Simulation summary

Crystal & Case & Method & Remark & Result \\
\hline
pristine p(2×2)-reconstructed Ge(100) with buckled dimers & I atom (bonded to Hf) of intact adsorbed HfI4, coverage 0.78 per nm² & r2SCAN on r2SCAN+rVV10 geometries & less sure, as electrons probably drifted into a level that the hole pulls down; a charge-transfer final state, so the main line may lie higher & Bader charge of I (with the core hole, counting its charge) 0.11 e; adsorbate's gain of Bader electrons with the core hole (which overstates the charge transfer) 0.45 \\
(OH + H)/Si(100)-(2×1) (one pair per dimer, all OH on one side of the row) & I atom (bonded to Si of the surface; accepting an H bond from O) of reacted HI (split into I (on Si) and H (on Si)), coverage 0.85 per nm² & r2SCAN on r2SCAN+rVV10 geometries & the surface is metastable, as it has a lower form; other products may be lower & Bader charge of I (ground state) -0.53 e; Bader charge of I (with the core hole, counting its charge) 0.09 e; adsorbate's gain of Bader electrons with the core hole (which overstates the charge transfer) 0.38 \\
amorphous HfO2 with 6.7 OH per nm² & I atom (bonded to Si, and to Hf of the surface; accepting an H bond from O) of intact adsorbed SiI4, coverage 0.84 per nm² & r2SCAN on r2SCAN+rVV10 geometries & one small patch, and a learned potential made the glass; at best metastable, as a reacted form is lower & Bader charge of I (ground state) -0.55 e; Bader charge of I (with the core hole, counting its charge) 0.06 e; adsorbate's gain of Bader electrons with the core hole (which overstates the charge transfer) 0.18 \\
bare AlN (10-10) substrate & I atom (bonded to Si) of intact adsorbed SiH2I2, coverage 1.08 per nm² & r2SCAN on r2SCAN+rVV10 geometries & at best metastable, as a reacted form is lower & Bader charge of I (ground state) -0.53 e; Bader charge of I (with the core hole, counting its charge) 0.10 e; adsorbate's gain of Bader electrons with the core hole (which overstates the charge transfer) 0.21 \\
(111) surface of iridium with 25% of its fcc hollows occupied by oxygen in a 2×2 superstructure & I atom (bonded to 3 Ir of the surface) of reacted TiI4 (split into I3Ti (on Ir and O) and I (on Ir)), coverage 0.98 per nm² & r2SCAN on r2SCAN+rVV10 geometries & other products may be lower & Bader charge of I (ground state) 0.10 e; Bader charge of I (with the core hole, counting its charge) 0.21 e; adsorbate's gain of Bader electrons with the core hole (which overstates the charge transfer) 0.92 \\